Computed values

CdCu$_2$GeTe$_4$ (I$\bar{4}$) / PET-OMAD-S (machine-learned potential) / formation energy from the elements -0.1 eV per atom
ordered HTa$_{0.5}$Nb$_{0.5}$O$_3$ (R$\bar{3}$) / SevenNet-l3i5 (machine-learned potential) / cell volume per atom 9 Å3/atom
NbZr$_2$O$_6$ (Immm) / SevenNet-0 (machine-learned potential) / formation energy from the elements -3.0 eV per atom
In2O3 (R-3) / LAK (remark: doubtful: it includes the strain energy of another functional's geometry) / energy difference ΔE with respect to the R$\bar{3}$c phase 78.81 meV per atom